Calculated properties

Calculations on the vapor-phase oxidative addition (OA) step Pt(CH3)2 + NH3 → PtH(CH3)2(NH2) with transition-state theory with Eckart tunneling on PBE0-D3(BJ)//ωB97X-D3(BJ) (remark: the same calculation in ωB97M-V missed its lab check on rates; may be far slower at low pressure) yield a log10 of the high-pressure-limit rate constant (cm³ molecule⁻¹ s⁻¹) at 100 °C of -22.2, a log10 of the high-pressure-limit rate constant (cm³ molecule⁻¹ s⁻¹) at 200 °C of -20.3, a log10 of the high-pressure-limit rate constant (cm³ molecule⁻¹ s⁻¹) at 300 °C of -19.1 and a log10 of the high-pressure-limit rate constant (cm³ molecule⁻¹ s⁻¹) at 400 °C of -18.1.
With transition-state theory with Eckart tunneling on r2SCAN-D4//ωB97X-D3(BJ), we obtain for the gas-phase reaction In(CH3)3 + HI → In(CH3)2I + CH4 (remark: the same calculation in ωB97M-V missed its lab check on rates) a log10 of the high-pressure-limit rate constant (cm³ molecule⁻¹ s⁻¹) at 100 °C of -12.8, a log10 of the high-pressure-limit rate constant (cm³ molecule⁻¹ s⁻¹) at 200 °C of -13.0, a log10 of the high-pressure-limit rate constant (cm³ molecule⁻¹ s⁻¹) at 300 °C of -13.0 and a log10 of the high-pressure-limit rate constant (cm³ molecule⁻¹ s⁻¹) at 400 °C of -13.1.
Calculations on the gas-phase reaction TiBr4 + CH3OH → Ti(CH3O)Br3 + HBr with transition-state theory with Eckart tunneling on PBE0-D3(BJ)//ωB97X-D3(BJ) (remark: the same calculation in ωB97M-V missed its lab check on rates) yield a log10 of the high-pressure-limit rate constant (cm³ molecule⁻¹ s⁻¹) at 100 °C of -16.1, a log10 of the high-pressure-limit rate constant (cm³ molecule⁻¹ s⁻¹) at 200 °C of -15.6, a log10 of the high-pressure-limit rate constant (cm³ molecule⁻¹ s⁻¹) at 300 °C of -15.2 and a log10 of the high-pressure-limit rate constant (cm³ molecule⁻¹ s⁻¹) at 400 °C of -14.9.
With transition-state theory with Eckart tunneling on PW6B95-D3(BJ)//ωB97X-D3(BJ), we obtain for the gas-phase reaction CH3CH2OH + cyclo[CH2SiH2CH2SiH2] → CH3CH2OSiH2CH2SiH2CH3 (second reactant: a molecular model of a carbosilane ring of two Si; surface modeled: a low-k organosilicate) (remark: not checked against measurements) a log10 of the high-pressure-limit rate constant (cm³ molecule⁻¹ s⁻¹) at 100 °C of -29.9, a log10 of the high-pressure-limit rate constant (cm³ molecule⁻¹ s⁻¹) at 200 °C of -26.7, a log10 of the high-pressure-limit rate constant (cm³ molecule⁻¹ s⁻¹) at 300 °C of -24.5 and a log10 of the high-pressure-limit rate constant (cm³ molecule⁻¹ s⁻¹) at 400 °C of -23.0.